Computed values

## cubic aluminum (Fm-3m, no. 225), decohesion at a (111) layer of cadmium atoms substituting for aluminum, Cd coverage 3.63 atoms nm⁻² or 1 per 4 primitive 1×1 cells, no net cell charge, cleavage through a 2.30 Å interlayer gap
RPBE on rescaled r2SCAN geometries results
remark: not checked against measurements
Griffith work of fracture after relaxation (both fracture surfaces together): 1.115 J/m2

## cubic cadmium telluride (F-43m, no. 216), cleavage along the (110) plane, cleaved between atomic layers 2.32 Å apart, each surface terminated by both Cd and Te
r2SCAN results
remark: not checked against measurements
relaxed work of separation W_sep in the 1×1 surface cell (both surfaces combined): 0.547 J/m2
unrelaxed work of separation (both surfaces combined): 1.027 J/m2
maximum traction under rigid separation: 6.71 GPa
opening δ at σ_max: 0.6 angstrom
rigid W_sep per broken bond: 0.97 eV